DFT results

## SiHCl* → SiH* + Cl* on Ni/Si-terminated NiSi(111)
harmonic transition-state theory on optB88-vdW//rev-vdW-DF2 results
remark: the same calculation in rev-vdW-DF2 missed its lab check on barriers
decadic logarithm of the forward rate coefficient in s⁻¹ at 200 °C: 8.5
decadic logarithm of the forward rate coefficient in s⁻¹ at 300 °C: 9.1
decadic logarithm of the forward rate coefficient in s⁻¹ at 400 °C: 9.6
common logarithm of the rate constant of the back reaction in s⁻¹ per site, at 300 °C and unit coverages: 2.0

## splitting of Si(OSiH3)(CH3)2–OSiH3 (a cluster mimicking low-k organosilica) at the Si–O bond by H3PO4 under aqueous conditions, 3 further explicit waters, etchant at 1 mol/L, direct path with no adduct
PBE0-D3(BJ)/SMD//B3LYP-D4 results
remark: this method missed its lab check; the change with temperature is unreliable
base-10 logarithm of the per-bond Eyring rate in s⁻¹ at 80 °C and an etchant concentration of 1 mol L⁻¹: -2.8
base-10 logarithm of the per-bond Eyring rate in s⁻¹ at 160 °C and an etchant concentration of 1 mol L⁻¹: -1.9

## gas-phase dissociation Pt(MeCp)Me → PtMe + MeCp
B2GP-PLYP-D3(BJ)//ωB97X-D3(BJ) results
remark: not checked against measurements; a ground state's spin is unsure
energy required to break the bond at T = 0 K: 2.73 eV

## Y-O bond breaking by H3PO4(aq) in Y2O3 modeled as an YCl2(H2O)-OY(OH)2(H2O) cluster, 3 further explicit waters, etchant at 1 mol/L, a path on which the metal first binds the new group
LC-ωPBE-D3(BJ)/SMD//B3LYP-D4 results
remark: this method missed its lab check; includes the metal's uptake of water; the metal may hold too few waters; forms with a further bridge, which can be much lower, were left out
ΔG of the product complex vs. separated reactants (25 °C): -143.5 kJ/mol

## β-Si3N4, carbon replacing silicon (C_Si), charge -3, spin 1/2, about C1 symmetry, nucleus: Si with 4 N at 1.73 to 1.77 Å, 3.03 Å from the atom with the most spin
HSE06 results
remark: this charge is never the stable one; the isotropic part lacks core polarization
smallest-magnitude principal value of the ²⁹Si hyperfine tensor: -15.5 MHz
median-magnitude eigenvalue of A(²⁹Si): -15.9 MHz
²⁹Si A-tensor eigenvalue of greatest magnitude: -23.6 MHz

## aqueous acid attack by H3O⁺ on cluster-modeled low-k organosilicate (Si(OH)F2-CH3) with hydrolytic Si-C bond rupture, 3 further explicit waters, etchant at 1 mol/L, associative path
LC-ωPBE-D3(BJ)/SMD//B3LYP-D4 results
remark: this method missed its lab check; in ωB97M-V/SMD it lies below a neighboring minimum, so is no barrier from that side; probably too high, as the hydronium must stay beside the bond
first transition-state free energy with respect to infinitely separated reactants (silicon–oxygen bond formation and hydrogen transfer, 25 °C): 68.8 kJ/mol

## fully H-covered Si(111) (one terminal H per top Si), Si atom (in C3H9Si; bonded to 3 C, and to Si of the surface) of the adsorbed product of the step Si-H* + SiMe3(NMe2) → Si-SiMe3* + HNMe2, coverage 0.87 per nm²
HSE06 ΔSCF on r2SCAN+rVV10 geometries results
remark: not checked against measurements; the product may have lower forms
Si 2p3/2 CLS (reference: Si bonded to N and 3 C in SiMe3(NMe2) vapor): -1.30 eV

## normal-density amorphous SiO2 generated by bond switching, reaction Si-O + H2O → Si-OH + H-O of one molecule with one Si-O bond, at one 1.64 Å bond picked for a low product, with the attacked Si bonded to 4 O, and the leaving O to 2 Si at an angle of 143° to the bond, in the product
r2SCAN+rVV10 results
remark: the glass is a bond-switching model
r(Si_attacked–O_leaving): 3.43 Å
distance of the molecule's oxygen atom from the attacked silicon atom: 1.61 Å
separation between the incoming molecule's O and the transferred H: 3.26 Å
distance between the leaving O and the transferred H: 0.97 Å

## gas-phase reaction PH2(OtBu) → PH2 + OtBu
CCSD(T)//PBE0-D3(BJ) results
remark: not checked against measurements
enthalpy of bond dissociation at 298 K: 330.3 kJ/mol

## TiN(001)/m-ZrO2(010)/TiN(001) stack, model's 2 Zr atoms bonded to seven O and one N in the monoclinic ZrO2(010) in a stack
PBEsol on r2SCAN geometries results
remark: atoms' shifts narrowly missed their lab check; one small model of the interface; the stack has a lower, rebuilt form; the stack's own moments are left out; the shift's zero is unsure by a few tenths of an eV
mean Zr 3d binding energy shift in the initial-state approximation with respect to the average line position in monoclinic ZrO2(010) at 3 to 5.5 Å from the metal: 0.01 eV
lowest initial-state Zr 3d XPS chemical shift, referenced to the average peak position in monoclinic ZrO2(010) between 3 and 5.5 Å from the metal: -0.05 eV
highest Zr 3d binding-energy shift in the initial-state approximation, referenced to the average 3–5.5 Å from the metal in monoclinic ZrO2(010): 0.07 eV

## AlHf (space group Cmcm), single Al self-diffusion hop by the vacancy mechanism, 4.27 Å jump with fractional vector 0, 0, 1
RPBE + a wind-force scattering model results
remark: the same calculation in r2SCAN missed its lab check; another atom leaves its site on the way; its sign is often wrong in transition metals
wind effective valence times resistivity, K, with the current parallel to the atomic jump (negative sign for a wind force along the electron flow): -73 micro-ohm cm

## 5-layer stack of GaSe in AbbA BccB AbbA BccB AbbA stacking, sites lettered from the bottom, anions in capitals
r2SCAN+rVV10 results
in-plane lattice constant held at the single-layer value: 3.751 Å

## 4H-SiC, interstitial oxygen (O_i) diffusion, path: the lowest for long-range travel within one plane, charge -2
DD-r2SCAN results
remark: unreliable, as a carrier is only weakly bound; not checked against measurements
∂E_m/∂ε_biax in the (001) plane, tensile strain positive: -66 meV/%
smallest signed change in migration barrier per unit tensile strain over all orientations, uniaxial stress along [100]: -108 meV/%
max. dE_m/dε over orientations (uniaxial stress ∥ [100], tensile ε > 0): 46 meV/%

## O vacancy with added N near the amorphous SiO2/amorphous InGaZnO4 interface, 3.3 Å into the amorphous InGaZnO4 from interface 1
HSE06 results
remark: one site in one model; a metastable level; the glass itself may hold the carrier; includes a wider rearrangement of the stack; an unsure charge correction; its depth differs with its charge; this method missed its lab check
defect level (+3/+2) above E_V of a-InGaZnO4: 2.58 eV

## short-circuited SrRuO3(001)/wurtzite Al0.67Sc0.33N(0001)/SrRuO3(001) capacitor with SrO-terminated electrodes, 8 cation planes thick, ordered alloy with zigzag chains of the rarer cation, cubic perovskite SrRuO3 strained to fit the film, abrupt single-domain model, polarity named as it started, planes counted from the interface that the polarization points away from
r2SCAN+rVV10 results
remark: not checked against measurements; the electrode is strained by up to 6.2%; the film didn't stay uniform, so its phase and any polarization are only the starting ones; an electrode reconstructed
local cation–anion polar displacement normal to the interface at cation plane 7: 0.35 Å
local cation–anion polar displacement normal to the interface at cation plane 8: 0.28 Å

## dissociation of SiCl3N(C(CH3)(NCH(CH3)2))(CH(CH3)2)* into SiCl2N(C(CH3)(NCH(CH3)2))(CH(CH3)2)* and Cl* on the Si-terminated CoSi2(111) surface
optB88-vdW//rev-vdW-DF2 results
remark: not checked against measurements; a lower, chelated state may have been missed
reaction energy for separately adsorbed reactants and products: -1.37 eV

## SO2/Mo(110), clean surface, coverage 0.89 per nm², intact
r2SCAN+rVV10 results
remark: at best metastable, as a reacted form is lower in r2SCAN+rVV10
shortest adsorbate–surface S–Mo distance: 2.41 Å
shortest adsorbate–surface O–Mo distance: 2.11 Å
largest adsorption-induced change in S-O bond length: 0.222 Å

## a-InGaZnO4 (low density, 5.53 g/cc), O atom (bonded to 3 In; 2.90 Å from the defect) at an O vacancy (charge +2; the missing O was bonded to 3 In and 1 Ga; nearest metals Ga at 2.1 Å, In at 2.3 Å, In at 2.6 Å, In at 2.6 Å and Ga at 3.3 Å)
HSE06 on r2SCAN geometries results
remark: such values missed their lab check; a learned potential made the glass; includes a lasting rearrangement of the glass
¹⁷O NMR quadrupolar coupling parameter C_Q: 4.13 MHz

## polar Pca2₁ phase of HfO2 with 3.12 cat.% Ca and compensating vacancies on 1.56% of O sites, (001) film at 0% biaxial strain, one quasi-random Hf31CaO63 cell, uniform polarization reversal with oxygen crossing the cation planes, through Pbcm
HSE06 on r2SCAN+rVV10 geometries results
calculated band gap (at the transition state): 4.90 eV

## cubic In2O3, bismuth replacing indium (Bi_In), charge 0, on the In site with 6 O at 2.13 to 2.23 Å
r2SCAN results
remark: such values missed their lab check
O 1s ΔBE (initial state, defective minus perfect crystal, 4-atom average at 2.3 Å from the defect center): 0.07 eV
O 1s ΔBE (initial state, defective minus perfect crystal, 2-atom average at 2.4 Å from the defect center): 0.02 eV
O 1s ΔBE (initial state, defective minus perfect crystal, 2-atom average at 3.9 Å from the defect center): 0.00 eV
initial-state O 1s core-level shift ΔE_B with respect to the perfect crystal for the atom at 4.8 Å from the defect centre: -0.04 eV

## OH-terminated amorphous Al2O3 (7.2 OH nm⁻²), reaction SnCl4 → SnCl3* + Cl*, 1.11 nm² cell, gas at 10 Pa
transition-state theory on r2SCAN+rVV10 results
remark: this method missed its lab check on sticking probabilities; one patch of a glass that a learned potential made; other bonds change too; the product can fall back, so it assumes a further step that takes 1 s; the slab has a lower form; with estimated vibrations
log₁₀ of the net reaction rate per surface site (s⁻¹) at 150 °C, side reactions ignored: -5.9
log₁₀ of the net reaction rate per surface site (s⁻¹) at 250 °C, side reactions ignored: -5.2
log₁₀ of the net reaction rate per surface site (s⁻¹) at 350 °C, side reactions ignored: -6.1
log₁₀ of the net reaction rate per surface site (s⁻¹) at 450 °C, side reactions ignored: -7.3

## H-terminated Si0.75Ge0.25(001)-(2×1) apart from the reaction site, pseudomorphically strained to Si (−1.0%), reaction B2H6(g) → BH3* + BH3(g) (dissociative adsorption) at the two atoms of one dimer (bare Ge and bare Ge), 2.36 nm² cell
r2SCAN+rVV10 results
remark: one random arrangement of the alloy; the saddle covers only part of the step
transition-state interatomic distance of the B–Ge bond made in the reaction: 2.53 Å
TS bond length of the B–B bond that is cleaved: 1.88 Å
transition-state interatomic distance of the B–H bond broken in the reaction, smaller of two values: 1.34 Å
TS bond length of the longer of the two B–H bonds that are cleaved: 1.76 Å
lower bound on the imaginary mode frequency at the first-order saddle point: 338 cm-1

## RuSi (space group Pm-3m), stoichiometric crystal
RPBE + transition-state theory with r2SCAN vibrations results
remark: the same calculation in r2SCAN missed its lab check on diffusion in compounds; a lower path may exist
local Arrhenius slope at 300 °C, as an activation energy, of the net-transport (not tracer) diffusivity of Ru: 3.72 eV
base-10 logarithm of the net-transport diffusion coefficient of ruthenium, as distinct from its tracer value, in cm²/s at 100 °C: -49.2
base-10 logarithm of the net-transport diffusion coefficient of ruthenium, as distinct from its tracer value, in cm²/s at 300 °C: -31.7
base-10 logarithm of the net-transport diffusion coefficient of ruthenium, as distinct from its tracer value, in cm²/s at 400 °C: -26.9

## Cu (space group Fm-3m), unsupported nanowire of diameter 1.57 nm with its axis along [110], made, 43 atoms per repeat, 300 K, current along the wire
r2SCAN results
remark: not checked against measurements
ballistic conductance G_b: 28.7 G₀
Sharvin conductance per unit area: 1.14 ×10¹⁵ S/m²
per-area ballistic conductance ratio (G/A)/(G/A)_bulk: 0.973
relative conductivity σ/σ_bulk (constant-τ approximation, same τ for both): 0.878